Computed values

Task: estimate the r²SCAN-L result for Sc2MoAlGa2 [C2/m].
Answer: E_f -0.47 eV per atom

Q: What does HSE06 give for Tl2SnPbSe3 [Cm]?
A: The E_f is -0.45 eV per atom.

Q: What does GGA-PBEsol give for Lu3LaSe4F4 [#44]?
A: The E_f is -2.78 eV per atom.

Q: What does GGA-PBEsol give for ZnAu2SiO4 [#82]?
A: The E_f is -1.09 eV per atom.